Compound, Symmetry, Case, Theory, Result
Cu5Sn, R32, -, SOGGA, D(E) averaged from about 0.2 eV below to about 0.2 eV above EF 0.282 states/eV per atom
Cu3Au-type TiIr3, -, external pressure of 5 GPa, DFT-r2SCAN, D(E) averaged from about 0.2 eV below to about 0.2 eV above EF 0.631 states/eV per atom; Fermi-surface average of vF 5.020 10⁵ m/s
Zr3Te4, R-3m, -, rVV10, D(E) averaged from about 0.2 eV below to about 0.2 eV above EF 0.788 states/eV per atom; Hill shear modulus 11.64 GPa; E_Hill 31.85 GPa; stiffness matrix element C11 57.94 GPa; stiffness matrix element C12 24.04 GPa; stiffness matrix element C13 35.62 GPa
CaIrSn, P4/nmm, -, WC, D(E) averaged from about 0.2 eV below to about 0.2 eV above EF 0.492 states/eV per atom
Sr2Ru4Si3Ge, Amm2, -, optB86b-vdW, D(E) averaged from about 0.2 eV below to about 0.2 eV above EF 0.389 states/eV per atom
TiPtZn, Cmcm, -, r²SCAN+D3(BJ)+SOC, D(E) averaged from about 0.2 eV below to about 0.2 eV above EF 0.408 states/eV per atom
Ag2ZnPbTe4, I-42m, -, DFT-HSE06, D(E) averaged from about 0.2 eV below to about 0.2 eV above EF 0.084 states/eV per atom
Cr2MoVN4, P3m1, biaxially strained by +0.8% in the (0001) plane, DFT-HSE06, D(E) averaged from about 0.2 eV below to about 0.2 eV above EF 0.335 states/eV per atom; strain-induced change in total energy 2.768 meV atom⁻¹; half-trace of the in-plane stress tensor (compression negative) 6.227 GPa
GeIn2Te4, R-3m, -, TASK, D(E) averaged from about 0.2 eV below to about 0.2 eV above EF 0.140 states/eV per atom
Rh5Mg, Cmmm, -, HSE12, D(E) averaged from about 0.2 eV below to about 0.2 eV above EF 0.731 states/eV per atom
TaNbSiC3, P3m1, -, DFT-HSE06, D(E) averaged from about 0.2 eV below to about 0.2 eV above EF 0.352 states/eV per atom; Hill shear modulus 83.77 GPa; E_Hill 222.6 GPa; stiffness matrix element C11 381.6 GPa; stiffness matrix element C12 124.8 GPa; stiffness matrix element C13 132.8 GPa
TiTa2Mo6, P-31m, -, MS1, D(E) averaged from about 0.2 eV below to about 0.2 eV above EF 0.636 states/eV per atom